DFT results

| compound | case | functional | remark | relative energy (polar Pca2_1 film = 0) [meV per formula unit] |
|---|---|---|---|---|
| Pca2₁ Hf0.5Zr0.5O2 with 3.12% Ca on cation sites, compensated by vacancies on 1.56% of O sites | clamped to the polar phase's (111) plane at -3% biaxial strain, in its own lowest orientation, one quasi-random Zr16Hf15CaO63 cell | HSE06 on r²SCAN+rVV10 geometries | not checked against measurements | -0.5 |
| antipolar o-HfO2 (Pbca) with 3.12% Sr cation substitution compensated by 1.56% vacancies on the O sublattice | clamped to the polar phase's (001) plane at -1% biaxial strain, in its own lowest orientation, one quasi-random Hf31SrO63 cell | LDA | not checked against measurements | -21.8 |
| tetragonal P42/nmc ZrO2 with Sc substituting 6.25% of the cation sites and charge-compensating vacancies on 1.56% of the O sites | clamped to the polar phase's (111) plane at -2% biaxial strain, in its own lowest orientation, one quasi-random Zr30Sc2O63 cell | HSE06 on r²SCAN+rVV10 geometries | the same calculation in r2SCAN+rVV10 missed its lab check | -7.6 |
| antipolar orthorhombic (Pbca) Hf0.5Zr0.5O2 with Ti on 6.25% of the cation sites | clamped to the polar phase's (111) plane at 0% biaxial strain, in its own lowest orientation, one quasi-random Hf15Zr15Ti2O64 cell | HSE06 on r²SCAN+rVV10 geometries | not checked against measurements | -5.5 |
| Hf0.5Zr0.5O2:Al (6.25 cat%) in the monoclinic P21/c phase with compensating V_O on 1.56% of sites | clamped to the polar phase's (001) plane at 0% biaxial strain, in its own lowest orientation, one quasi-random Hf15Zr15Al2O63 cell | PBEsol | not checked against measurements | -41.0 |
| monoclinic (P21/c) Hf0.5Zr0.5O2 with Ga on 6.25% of the cation sites and compensating vacancies on 1.56% of the O sites | clamped to the polar phase's (111) plane at +2% biaxial strain, in its own lowest orientation, one quasi-random Hf15Zr15Ga2O63 cell | PBEsol | not checked against measurements | -5.7 |
| Y/Nb co-doped tetragonal ZrO2 (P42/nmc) with 6.25% Y and 6.25% Nb on the cation sites | clamped to the polar phase's (001) plane at 0% biaxial strain, in its own lowest orientation, one quasi-random Zr28Y2Nb2O64 cell | HSE06 on r²SCAN+rVV10 geometries | the same calculation in r2SCAN+rVV10 missed its lab check | 18.9 |
| polar orthorhombic (Pca21) HfO2 | clamped to the polar phase's (101) plane at -1% biaxial strain, in its own lowest orientation | LDA | not checked against measurements | 0.0 |
| HfO2:Ca (3.12 cat%) in the monoclinic P21/c phase with compensating V_O on 1.56% of sites | clamped to the polar phase's (001) plane at -1% biaxial strain, in its own lowest orientation, one quasi-random Hf31CaO63 cell | r2SCAN | not checked against measurements | -43.9 |
| tetragonal P42/nmc ZrO2 with Si substituting 6.25% of the cations | clamped to the polar phase's (111) plane at 0% biaxial strain, in its own lowest orientation, one quasi-random Zr30Si2O64 cell | LDA | the same calculation in r2SCAN+rVV10 missed its lab check | -44.3 |
| antipolar o-ZrO2 (Pbca) with 3.12% Ba cation substitution compensated by 1.56% vacancies on the O sublattice | clamped to the polar phase's (111) plane at 0% biaxial strain, in its own lowest orientation, one quasi-random Zr31BaO63 cell | r2SCAN | not checked against measurements | -10.3 |
| tetragonal P42/nmc Hf0.5Zr0.5O2 with Sc substituting 6.25% of the cation sites and charge-compensating vacancies on 1.56% of the O sites | clamped to the polar phase's (111) plane at 0% biaxial strain, in its own lowest orientation, one quasi-random Hf15Zr15Sc2O63 cell | r2SCAN | the same calculation in r2SCAN+rVV10 missed its lab check | 38.5 |